First-principles data

formula & space group & method & remark & heat of formation [eV per atom] \\
\hline
AgGeSb & P213 & TPSS & doubtful: it includes the strain energy of another functional's geometry & 0.25 \\
ZrTi3Si4 & Pm & HSE & - & -0.86 \\
orthorhombic Ta2Ba2O7 & Imma & r²SCAN & - & -3.25 \\
tetragonal Cr8Ta3Zr & P-4m2 & LDA & doubtful: it includes the strain energy of another functional's geometry & -0.07 \\
orthorhombic Cu2SiS3 & Imm2 & r²SCAN+rVV10 & - & -0.60 \\
monoclinic ordered CdS0.25Te0.25Se0.5 & Pc & GGA-PBEsol & - & -0.53 \\
tetragonal AgCuCa10 & I4/mmm & PET-OMAD-S (machine-learned potential) & - & -0.04 \\
monoclinic ZrSc2Ba3SO8 & C2/m & GGA-PBEsol & - & -2.90 \\
tetragonal ordered Mg0.75Cd0.25O & P4/nmm & r²SCAN & - & -2.48 \\
In3GaAlP5 & Cm & r²SCAN & - & -0.47 \\
orthorhombic BiLi3Te4 & Cmmm & GGA-PBEsol & - & -0.54 \\
tetragonal Mg5O2Te3 & I-4m2 & MACE-MPA-0 (machine-learned potential) & - & -1.42 \\
orthorhombic ordered Cd0.25Zn0.75Te0.75Se0.25 & Pmm2 & r²SCAN & - & -0.60 \\
monoclinic ordered Mg0.25Cd0.75S0.75Se0.25 & Cm & optB88-vdW & doubtful: it includes the strain energy of another functional's geometry & -0.92 \\
rhombohedral PbCu2Cl6 & R3 & r²SCAN+D3(BJ) & - & -0.82 \\
triclinic ordered Si0.25Ge0.75O2 & P1 & MACE-MPA-0+D3(BJ) (machine-learned potential) & - & -2.09 \\